Simulation summary

We ran r2SCAN on BiFeO4 in I41md, tetragonal and found that its nearest neighbours (Fe–O) is 1.99 Å and its nearest neighbours (Bi–O) is 2.10 Å.

When GaAl2P3 in Cc, monoclinic is calculated with r2SCAN, the nearest neighbours (Al–P) is 2.37 Å and the nearest neighbours (Ga–P) is 2.37 Å.

We ran r2SCAN on Nd3S4 in I-43d and found that its nearest neighbours (Nd–S) is 2.89 Å.

When Ge3Te2Se in P3m1, trigonal is calculated with r2SCAN+rVV10, the nearest neighbours (Ge–Se) is 2.67 Å and the nearest neighbours (Ge–Te) is 2.80 Å.